DFT-PBEsol gives TlNaAg2Se2 [P-3m1, trigonal] a lowest q = 0 optical phonon frequency ν_opt (minus sign if imaginary) of 39.49 cm⁻¹.

DFT-r2SCAN predicts that Ga2AlN3 [P3m1, trigonal] has a lowest q = 0 optical phonon frequency ν_opt (minus sign if imaginary) of 128.8 cm⁻¹, a directionally averaged lattice thermal conductivity κL at 300 K of 141.2 W/m·K, a κL perpendicular to c at 300 K of 159.4 W/m·K, a κL along the c axis at 300 K of 104.8 W/m·K and a mean phonon thermal conductivity κph at 300 K, excluding phonon-isotope scattering of 157.8 W/m·K.